Computed values

DFT-r2SCAN gives monoclinic MgCdZnS3 (Cm) an average distance from the S site to its 4 nearest neighbors of 2.445 Å.
DFT-r2SCAN gives LiAlS2O8 (C2/m) an average distance from the S site to its 4 nearest neighbors of 1.476 Å.
DFT-HSE06 predicts that monoclinic La3BiS3 (C2/m) has an average distance from the S site to its 4 nearest neighbors of 2.873 Å.
DFT-HSE06 gives monoclinic AgInS2O8 (C2/m) an average distance from the S site to its 4 nearest neighbors of 1.473 Å.
DFT-PBEsol gives monoclinic BeMn3S4 (Cm) an average distance from the S site to its 4 nearest neighbors of 2.267 Å.
DFT-r2SCAN gives monoclinic ZnCd2Al3Bi3S3 (Cm) an average distance from the S site to its 4 nearest neighbors of 2.534 Å.